Calculated properties

Within r2SCAN, the bismuth-tellurium pair (BiSi–TeSi) in diamond cubic Si (in its lowest form at each charge) is found to have a V_rel (q = 0) of 25.6 Å³, a strain derivative of the formation energy in charge state 0 under tensile biaxial strain in the (001) plane of -196 meV/%, a minimum ∂E_form/∂ε over orientations, uniaxial tension along [110] with lateral relaxation, charge state 0 of -105 meV/% and a dE_f/dε for uniaxial stress ∥ [110] (ε > 0 in tension, q = 0, max. over orientations) of -78 meV/%.
C on O's site in rutile SnO2 (space group P42/mnm) (net spin 0 μB at charge +4 and 1 μB at charge +3, in a metastable form at charge +4 and +3) was studied in r2SCAN (remark: it has rearranged away from the named sites; one charge is never the lowest (negative U); the same atoms are lower as another defect), where its mass-weighted structural difference ΔQ = (Σ m_i ΔR_i²)^½ between charge states +4 and +3 equals 3.19 amu^½ Å and its largest single-atom relaxation between charge states +4 and +3 equals 0.21 angstrom.
an arsenic vacancy with H added, close to the interface between Al2O3 and Ga-terminated GaAs(001) (1.7 Å into the GaAs from interface 1, the upper cation-terminated (001) face of GaAs against Al2O3) was studied in HSE06 (remark: one site in one model; a metastable level; the passivant doesn't stay bonded at the defect; includes a wider rearrangement of the stack; its depth differs with its charge; this method missed its lab check), where its ε(+4/+3) − E_VBM, GaAs equals 0.34 eV, its ε(+2/+1) − E_VBM, GaAs equals 0.50 eV and its ε(+1/0) − E_VBM, GaAs equals 0.20 eV.
Within HSE06 on r2SCAN geometries, an In atom (bonded to 4 O and 1 H; to 5 O without the defect; 1.91 Å from the defect) at an O vacancy holding one H (charge -1; as H on metal; the missing O was bonded to 2 In and 2 Zn; nearest metals Zn at 1.9 Å, In at 1.9 Å, Zn at 2.4 Å, In at 2.6 Å and Zn at 3.0 Å) in indium zinc oxide (amorphous, 1 In per 2 Zn) (remark: such values missed their lab check, which had only other elements; a learned potential made the glass; it may ionize in a larger cell; metals trap two of the electrons, and in HSE06 such forms are almost never as stable as charge +1; the sign means little, as η is near 1) is found to have a ¹¹⁵In quadrupole coupling C_Q (eQV_zz/h) of 156 MHz.
Within PBEsol, CoFe (space group Pm-3m) (in tension along [111], other stresses relaxed) (remark: past the first instability in PBEsol) is found to have a transverse strain along [1-10] at 35% tensile strain of -7.1 %.
Within RPBE + harmonic transition-state theory on rescaled r2SCAN geometries and vibrations, Cl migration by the interstitial mechanism in HfN (space group Fm-3m) (at rest Cl takes a site of N and pushes that atom out, under 1 bar of Cl2, as if the solution stayed dilute and no compound formed) (remark: not checked against measurements; the small cell strains the interstitial, raising its energy; the small cell strains the saddle, raising its energy) is found to have a log10 P (permeability in atoms/m/s, T = 100 °C) of -107.0, a log10 P (permeability in atoms/m/s, T = 400 °C) of -51.5 and a log10 P (permeability in atoms/m/s, T = 800 °C) of -25.8.
Within r2SCAN, a Zn atom (neighbours O at 1.89, 1.99 and 2.05 Å; H at 1.64 Å; nearest metal In at 3.00 Å; 1.64 Å from the defect) at an O vacancy holding two H (charge 0; as two H on metals; the missing O was bonded to 3 In and 1 Zn; nearest metals In at 2.2 Å, Zn at 2.2 Å, In at 2.3 Å, In at 2.5 Å and Ga at 3.2 Å) in amorphous InGaZnO_x (In/Ga/Zn molar ratio 4/1/1) (remark: not checked against measurements; a learned potential made the glass; with the core hole its sign may differ) is found to have a Zn 1s binding energy shift in the initial-state approximation, relative to the Zn mean in the pristine film of -0.04 eV and a Zn 1s BE shift (initial state only, same atom, defective minus pristine) of 0.27 eV.
Substitutional iron on the germanium site (FeGe) in tetragonal GeO2 (charge +1, spin 3/2, about D2h symmetry, nucleus: Ge with 6 O at 1.86 to 1.90 Å, 2.89 Å from the atom with the most spin, mean of 2 alike) was studied in DD-PBE0 on HSE06 geometries (remark: the isotropic part lacks core polarization), where its isotropic hyperfine coupling A_iso of the ⁷³Ge nucleus equals -4.33 MHz and its anisotropic ⁷³Ge hyperfine coupling constant b (A∥ = a + 2b) equals -0.31 MHz.